## AlGaP2 (11-20) (space group P3m1), slab thickness = 9.6 Å
r2SCAN meta-GGA results
electron affinity: 3.86 eV

## Zn4Se2TeS (space group I-42m)
DFT (PBEsol) results
average electron effective mass: 0.10 m_0

## HfSiC2 (space group P6_3mc), Al_Si, at a (0001) biaxial strain of +0.8% (ordered structure's axes), site fraction 1/8
PET-OMAD-S (machine-learned potential) results
substitutional energy: 0.59 eV

## PbO (space group P4/nmm), 2D slab, 3L
rVV10 results
electron affinity: 2.83 eV

## ZnCdHg10Te12 (space group P1)
PET-OMAD-S (machine-learned potential) results
average volume per atom: 29.6 Å3/atom

## In2GaAlSb4 (space group Pm), neutral Sb interstitial, 32-atom cell, from the pure elements
MACE-MPA-0 (machine-learned potential) results
formation enthalpy: 2.01 eV

## cubic Laves phase Ir2Y
r2SCAN meta-GGA results
DOS within ~0.4 eV of EF: 0.724 states/eV per atom

## TiSiO4 (space group P2), neutral O vacancy (site 4 of 6), 36-atom cell, from the pure elements
SevenNet-0 (machine-learned potential) results
formation enthalpy: 5.53 eV